lithium cadmium indium sulfide (LiCdInS$_2$) in R3m, rhombohedral by DFT (PBEsol) -> optical dielectric constant 7.26, lowest optical phonon frequency at Γ 44 1/cm, wavenumber of the highest vibrational mode at the Brillouin zone center with TO–LO splitting 338 1/cm, frequency ω for in-phase motion of lithium and its periodic copies 235 1/cm
intermetallic La$_2$RhIn in Fm-3m, cubic by r2SCAN+rVV10 -> mass density 7.74 g/cc, energy above the convex hull of competing phases 244 meV atom⁻¹, atomisation energy per atom 4.72 eV/atom, N(E$_F$) 0.58 per eV per atom
BaLi$_2$GeSe$_4$ in I-42m, tetragonal by HSE06 hybrid DFT -> magnetic moment 0.00 μB/atom
tetragonal MgF$_2$ by DFT (PBEsol) -> enthalpy of formation -3.53 eV/atom; vs experiment: formation enthalpy = -1124.2 kJ/mol (sellaite, 298 K)
Zr2Te3Br in R3m by rev-vdW-DF2 (remark: the magnetic order is undecided) -> magnetic moment 0.11 μB/atom
Zr2Nb3Al in P63/mmc by r2SCAN meta-GGA -> enthalpy of formation -0.16 eV/atom
half-Heusler LiMgP in F-43m by HSE06 hybrid DFT -> theoretical smallest direct band-gap energy E$_g$,dir 3.30 eV
lithium lanthanum vanadium oxide (LiLa$_2$VO$_6$) in P2$_1$/c, monoclinic by r2SCAN meta-GGA -> ε$_s$ 51.0
LiH in P-6m2 by r2SCAN meta-GGA -> enthalpy of formation -0.35 eV/atom; vs experiment: LiH (rock-salt, Fm-3m): formation enthalpy = -21.6 kcal/mol
thallium chromium selenide (TlCrSe$_2$) in R-3m, rhombohedral by r2SCAN+rVV10 -> magnetic moment 0.76 μB/atom
bismuth rhenium oxide (Bi$_4$Re$_2$O$_{13}$) in P2$_1$, monoclinic by r2SCAN, of the electrons alone, at long wavelengths -> index of refraction (n) 2.035, optical birefringence 0.053
Ca3La2YO3(BO3)3 in C2 by r2SCAN meta-GGA -> enthalpy of formation -3.31 eV/atom
YbB$_2$S$_4$ in I422, tetragonal by r2SCAN+rVV10 -> mass density 4.46 g/cc, energy above the convex hull of competing phases 33 meV atom⁻¹, atomisation energy per atom 4.93 eV/atom
lithium dysprosium titanium oxide (LiDyTi$_2$O$_6$) in Pmn2$_1$, orthorhombic by HSE06 hybrid DFT (remark: 4f levels left out) -> theoretical bandgap energy 4.58 eV
TaRuSb in F-43m by PBEsol, at 300 K with vibrations -> V(300 K) from PBEsol including phonons 19.23 Å3/atom
sodium lithium titanium oxide (Na$_3$LiTi$_2$O$_6$) in P3$_1$12, trigonal by HSE06 hybrid DFT (remark: without LO-TO splitting) -> highest Γ-point phonon frequency 724 1/cm